DFT results

Within PBEsol on r2SCAN+rVV10 geometries, the Mo/o-Hf0.5Zr0.5O2/Mo stack in short circuit ((001)-oriented Pca2_1 film, (110)-oriented metal) (8 cation planes thick, ordered alloy, bcc Mo strained to fit the film, abrupt single-domain model, polarization counted from cubic fluorite, with Nb in place of the metal of the electrode's first plane at its top interface, at the top electrode) (remark: the same calculation in r2SCAN+rVV10 missed its lab check; includes any change in the interface's bonding) is found to have a Φ_n(P away from electrode) − Φ_n(P toward electrode) of -0.15 eV. the W/o-Hf0.5Zr0.5O2/W stack in short circuit ((001)-oriented Pca2_1 film, (110)-oriented metal) (8 cation planes thick, ordered alloy, bcc W strained to fit the film, abrupt single-domain model, polarization counted from cubic fluorite, with Zr in place of all the outermost cations at its top interface, at the bottom electrode) was studied in TASK on r2SCAN+rVV10 geometries (remark: the same calculation in r2SCAN+rVV10 missed its lab check; includes any change in the interface's bonding), where its Φ_n(P away from electrode) − Φ_n(P toward electrode) equals -0.51 eV.